* Co17 Gd2 (R-3m, rhombohedral): r2SCAN meta-GGA reflectance trough wavelength 560 nm, reflectance at the dip 56 %
* Al1 Ba1 Pt1 (Pnma, orthorhombic): r2SCAN meta-GGA interband part of Im ε(ω) at a photon energy of 0.5 eV 58, interband part of Im ε(ω) at a photon energy of 0.75 eV 46, interband part of Im ε(ω) at a photon energy of 1 eV 38, interband part of Im ε(ω) at a photon energy of 1.25 eV 24, interband part of Im ε(ω) at a photon energy of 1.5 eV 19, interband part of Im ε(ω) at a photon energy of 2 eV 13